Ti₂RuPtGa₂ (space group P6̄m2)
functional: hybrid DFT (HSE06)
density of electronic states g(E) within roughly 0.2 eV on either side of the Fermi level: 0.463 states/eV per atom

PtCu2 (space group Fm-3m)
functional: DFT (r2SCAN)
volume per atom: 15.7 Å3/atom

CuGaZn (space group P4/nmm), using the CuGaAl cell parameters
functional: optB86b-vdW
density of electronic states g(E) within roughly 0.2 eV on either side of the Fermi level: 0.350 states/eV per atom

SrAu₂SiSSe₃ (space group P1), using the SrAg₂SiSSe₃ cell parameters
functional: DFT (PBEsol)
remark: without LO-TO splitting
highest optical phonon frequency at Γ: 473 cm⁻¹

Ti₂ZnGa (space group I4/mmm)
functional: MACE-MPA-0 (machine-learned potential)
min. optical phonon freq. at Γ (imag. as negative): 153.9 cm⁻¹

InGa₂AlP₃Sb (space group Cm)
functional: GFN1-xTB (tight binding)
isotropic shear modulus μ (Hill approximation): 28.10 GPa
VRH Young's modulus: 73.92 GPa
highest zone-center phonon frequency of the computed cell: 389.6 cm⁻¹
Poisson's ratio (Voigt–Reuss–Hill average): 0.315
empirical Vickers hardness estimate: 4.243 GPa
longitudinal acoustic velocity (polycrystalline average): 4.912 km/s

Li₃YSc₂S₃Te₃ (space group P31m), biaxially strained by +0.8% in the (101̄0) plane
functional: DFT (r2SCAN)
volume per atom: 25.1 Å3/atom

TiZnAl (space group P-6m2)
functional: DFT (r2SCAN)
resistivity ρ at 300 K: 28.0 μΩ cm

InYSn₂ (space group P4/mmm)
functional: hybrid DFT (HSE06)
min. optical phonon freq. at Γ (imag. as negative): 61.59 cm⁻¹

CdHfN₂ (space group R3̄m)
functional: DFT (PBEsol)
incompressibility: 196 GPa

Y₂Sc (space group Cmcm)
functional: HISS
density of electronic states g(E) within roughly 0.4 eV on either side of the Fermi level: 1.464 states/eV per atom

Ag₂Cu₂InSn (space group I4mm)
functional: vdW-DF2
formation energy per atom: 0.09 eV per atom

PbSnSeTe (space group Amm2), biaxially strained by +2% in the (010) plane
functional: HSE12s
theoretical direct gap Eg,dir: 0.793 eV

SrPdAu4 (space group P-6m2)
functional: optB86b-vdW
density of electronic states g(E) within roughly 0.2 eV on either side of the Fermi level: 0.271 states/eV per atom

L10 MnNi
functional: PET-OMat-S (machine-learned potential)
remark: without LO-TO splitting
highest optical phonon frequency at Γ: 243 cm⁻¹

BaPtO3 (space group Cmcm)
functional: DFT (PBEsol)
remark: without LO-TO splitting
highest optical phonon frequency at Γ: 572 cm⁻¹

BeLi2Cl4 (space group I-42m), on the lattice of BeLi2Br4
functional: LDA (VWN)
theoretical direct gap Eg,dir: 5.360 eV

TiSeHI (space group R3m)
functional: DFT (r2SCAN)
remark: doubtful: it includes the strain energy of another functional's geometry
formation energy per atom: -0.84 eV per atom

Ta6AlGe (space group Pm-3)
functional: BEEF-vdW
density of electronic states g(E) within roughly 0.2 eV on either side of the Fermi level: 1.293 states/eV per atom

Ga₃As₂Sb (space group Cmc2₁)
functional: DFT (r2SCAN)
formation energy per atom: -0.35 eV per atom

Sb2S3 (space group P-3m1)
functional: HSE06+D3
theoretical density: 4.551 g/cm³
mean distance to the closest neighbouring atom: 2.688 angstrom
lattice constant a: 3.869 angstrom
unit-cell parameter c: 9.564 angstrom
average distance from the S site to the atoms in its nearest-neighbour shell: 2.755 angstrom
experimental value: Sb2S3 (black, Pnma): density = 4.64 g/cm³ (298 K)

CsRbLi₂S₂ (space group P4mm)
functional: HSE12
theoretical band-gap energy: 4.04 eV

Rb2LiInBr2Cl4 (space group P-1)
functional: hybrid DFT (HSE06)
theoretical direct gap Eg,dir: 4.429 eV

yttrium dialuminide (YAl₂) (space group P6/mmm), biaxially strained by -2% in the (0001) plane
functional: MACE-MPA-0 (machine-learned potential)
strain energy per atom: 8.963 meV per atom
mean in-plane normal stress in the tension-positive convention: -3.512 GPa

titanium orthosilicate (TiSiO₄) (space group I4̄)
functional: rigid-ion Morse (force field)
min. optical phonon freq. at Γ (imag. as negative): 81.38 cm⁻¹

Ge3Sb2S6 (space group R3m)
functional: rVV10
remark: without LO-TO splitting
highest optical phonon frequency at Γ: 293 cm⁻¹

CaS2 (space group Immm)
functional: DFT (r2SCAN)
remark: without LO-TO splitting
highest optical phonon frequency at Γ: 489 cm⁻¹

TiVW₂N₂ (space group Imm2)
functional: DFT (r2SCAN)
theoretical density: 11.93 g/cm³
mean distance to the closest neighbouring atom: 2.071 angstrom
lattice constant a: 4.208 angstrom
b lattice parameter: 4.210 angstrom
unit-cell parameter c: 7.770 angstrom
mean distance between the tungsten site and the 3 closest atoms: 2.101 angstrom

Mn₂Pb₃Se₂Te₃ (space group R3m)
functional: r²SCAN+rVV10
remark: not the ground state
electron effective mass: 0.18 mₑ

LiLa₂C₃O₉F (space group P6̄m2)
functional: DFT (PBEsol)
mean electronic dielectric constant ε∞: 3.254
directionally averaged long-wavelength refractive index: 1.804
birefringence (ne − no): -0.188

Cu₂B₂S₃Se (space group C2)
functional: DFT-LDA
hole conductivity effective mass (directional harmonic mean): 0.460 mₑ

MgCd₂Hg₂Te₅ (space group I4̄m2)
functional: DFT (PBEsol)
theoretical band-gap energy: 0.25 eV